Simulation summary

LuScCu2O2SeS in Imm2 by r2SCAN meta-GGA => ρ 6.889 g cm⁻³, average distance from each atom to its closest neighbor 2.266 angstrom, a-axis lattice constant 5.261 angstrom, cell parameter along the b axis 5.273 angstrom, lattice constant c 17.03 angstrom, average bond length from Se to its 4 closest atoms 2.489 angstrom
MoCu3RuNi3 in Pmm2 by r2SCAN meta-GGA => ρ 9.770 g cm⁻³, average distance from each atom to its closest neighbor 2.489 angstrom, a-axis lattice constant 2.524 angstrom, cell parameter along the b axis 8.355 angstrom, lattice constant c 4.544 angstrom, average bond length from Ru to its 12 closest atoms 2.567 angstrom
BeMgGe2N4 in Ama2 by HSE06 hybrid DFT => ρ 4.663 g cm⁻³, average distance from each atom to its closest neighbor 1.856 angstrom, a-axis lattice constant 6.219 angstrom, cell parameter along the b axis 6.246 angstrom, lattice constant c 8.604 angstrom, average bond length from Mg to its 4 closest atoms 2.026 angstrom
TiNb5Ta2C6 in Amm2 by r2SCAN meta-GGA => ρ 9.062 g cm⁻³, average distance from each atom to its closest neighbor 2.159 angstrom, a-axis lattice constant 4.459 angstrom, cell parameter along the b axis 8.861 angstrom, lattice constant c 8.777 angstrom, average bond length from Ti to its 5 closest atoms 2.200 angstrom
Na10CuAgAs4 in P2/m by r2SCAN meta-GGA => ρ 3.179 g cm⁻³, average distance from each atom to its closest neighbor 2.786 angstrom, a-axis lattice constant 8.684 angstrom, cell parameter along the b axis 5.010 angstrom, lattice constant c 8.897 angstrom, lattice angle β of the conventional cell 108.9 °
Cs2CuNbS4 in Fddd by HSE06 hybrid DFT => ρ 3.580 g cm⁻³, average distance from each atom to its closest neighbor 2.622 angstrom, a-axis lattice constant 5.631 angstrom, cell parameter along the b axis 14.37 angstrom, lattice constant c 25.24 angstrom, average bond length from Cu to its 4 closest atoms 2.351 angstrom
Y3LuZn4P4O4 in Pm by r2SCAN meta-GGA => ρ 5.686 g cm⁻³, average distance from each atom to its closest neighbor 2.297 angstrom, a-axis lattice constant 6.690 angstrom, cell parameter along the b axis 3.864 angstrom, lattice constant c 10.31 angstrom, lattice angle β of the conventional cell 102.5 °
Pb4Sn2S2TeSe3 in Amm2 by HSE06 hybrid DFT => ρ 7.010 g cm⁻³, average distance from each atom to its closest neighbor 2.839 angstrom, a-axis lattice constant 6.112 angstrom, cell parameter along the b axis 6.116 angstrom, lattice constant c 18.95 angstrom, average bond length from Se to its 6 closest atoms 3.133 angstrom
Al2Mo3W2 in R-3m by r2SCAN meta-GGA => ρ 10.85 g cm⁻³, average distance from each atom to its closest neighbor 2.634 angstrom, a-axis lattice constant 4.446 angstrom, lattice constant c 19.02 angstrom, average bond length from W to its 8 closest atoms 2.729 angstrom, average bond length from Mo to its 8 closest atoms 2.701 angstrom
RuCo2Pt2Al5 in Amm2 by r2SCAN meta-GGA => ρ 9.562 g cm⁻³, average distance from each atom to its closest neighbor 2.491 angstrom, a-axis lattice constant 3.132 angstrom, cell parameter along the b axis 4.061 angstrom, lattice constant c 20.32 angstrom, average bond length from Pt to its 8 closest atoms 2.621 angstrom
Sc2Ag2Ti2Se5S3 in Cm by r2SCAN meta-GGA => ρ 4.718 g cm⁻³, average distance from each atom to its closest neighbor 2.519 angstrom, a-axis lattice constant 13.25 angstrom, cell parameter along the b axis 7.448 angstrom, lattice constant c 7.837 angstrom, lattice angle β of the conventional cell 125.7 °
Pd4Pt4Si in Cm by r2SCAN meta-GGA => ρ 15.42 g cm⁻³, average distance from each atom to its closest neighbor 2.672 angstrom, a-axis lattice constant 11.60 angstrom, cell parameter along the b axis 3.937 angstrom, lattice constant c 8.210 angstrom, lattice angle β of the conventional cell 134.9 °
NbZrTi2As2 in Cmcm by r2SCAN meta-GGA => ρ 7.008 g cm⁻³, average distance from each atom to its closest neighbor 2.688 angstrom, a-axis lattice constant 5.308 angstrom, cell parameter along the b axis 14.44 angstrom, lattice constant c 5.314 angstrom, average bond length from Nb to its 5 closest atoms 2.736 angstrom
In7GaAl2P6As4 in C2 by HSE06 hybrid DFT => ρ 4.694 g cm⁻³, average distance from each atom to its closest neighbor 2.502 angstrom, a-axis lattice constant 5.845 angstrom, cell parameter along the b axis 29.27 angstrom, lattice constant c 5.844 angstrom, lattice angle β of the conventional cell 90.09 °
Mg2CdY3Cu3 in Amm2 by r2SCAN meta-GGA => ρ 5.421 g cm⁻³, average distance from each atom to its closest neighbor 2.819 angstrom, a-axis lattice constant 3.946 angstrom, cell parameter along the b axis 12.90 angstrom, lattice constant c 7.444 angstrom, average bond length from Mg to its 12 closest atoms 3.100 angstrom
Pb3GeSi4C4Sn4 in C2 by r2SCAN meta-GGA => ρ 6.814 g cm⁻³, average distance from each atom to its closest neighbor 2.192 angstrom, a-axis lattice constant 7.765 angstrom, cell parameter along the b axis 10.65 angstrom, lattice constant c 7.842 angstrom, lattice angle β of the conventional cell 92.79 °
ordered Sr3Si0.75Ge0.25O in Pm by r2SCAN meta-GGA => ρ 4.093 g cm⁻³, average distance from each atom to its closest neighbor 2.689 angstrom, a-axis lattice constant 7.133 angstrom, cell parameter along the b axis 10.11 angstrom, lattice constant c 7.156 angstrom, lattice angle β of the conventional cell 90.00 °
MgAl3Sc2Cd2 in Immm by r2SCAN meta-GGA => ρ 4.518 g cm⁻³, average distance from each atom to its closest neighbor 2.940 angstrom, a-axis lattice constant 4.273 angstrom, cell parameter along the b axis 4.343 angstrom, lattice constant c 16.64 angstrom, average bond length from Mg to its 14 closest atoms 3.160 angstrom
V3Si5Ge in C2 by r2SCAN meta-GGA => ρ 5.267 g cm⁻³, average distance from each atom to its closest neighbor 2.475 angstrom, a-axis lattice constant 4.575 angstrom, cell parameter along the b axis 7.925 angstrom, lattice constant c 6.363 angstrom, lattice angle β of the conventional cell 90.04 °
Zr4OsRu3Fe4Sn4 in P-43m by HSE06 hybrid DFT => ρ 10.28 g cm⁻³, average distance from each atom to its closest neighbor 2.709 angstrom, a-axis lattice constant 6.311 angstrom, average bond length from Ru to its 8 closest atoms 2.748 angstrom, average bond length from Os to its 8 closest atoms 2.778 angstrom
ordered Ga6Te0.5Se2.5S2 in P2/m by DFT (PBEsol) => ρ 5.683 g cm⁻³, average distance from each atom to its closest neighbor 2.631 angstrom, a-axis lattice constant 6.575 angstrom, cell parameter along the b axis 3.789 angstrom, lattice constant c 17.60 angstrom, lattice angle β of the conventional cell 97.44 °
HfZr2W3N6 in P3 by r2SCAN meta-GGA => ρ 11.82 g cm⁻³, average distance from each atom to its closest neighbor 2.098 angstrom, a-axis lattice constant 5.257 angstrom, lattice constant c 5.849 angstrom, average bond length from Hf to its 3 closest atoms 2.200 angstrom, average bond length from Zr to its 3 closest atoms 2.176 angstrom
Co2ZrTi2Ge4 in C2/m by r2SCAN meta-GGA => ρ 7.294 g cm⁻³, average distance from each atom to its closest neighbor 2.417 angstrom, a-axis lattice constant 10.04 angstrom, cell parameter along the b axis 3.878 angstrom, lattice constant c 7.464 angstrom, lattice angle β of the conventional cell 111.1 °
Sr7CaNi2S12 in R32 by HSE06 hybrid DFT => ρ 3.740 g cm⁻³, average distance from each atom to its closest neighbor 2.565 angstrom, a-axis lattice constant 11.34 angstrom, lattice constant c 13.83 angstrom, average bond length from Ca to its 6 closest atoms 2.800 angstrom, average bond length from Sr to its 6 closest atoms 3.013 angstrom